Calculated properties

orthorhombic Ga3AlZn4Ca2 in C222
functional: PET-OMAD-S (machine-learned potential)
transverse speed of sound in a polycrystal: 2.572 km/s
elastic Debye temperature: 322.5 K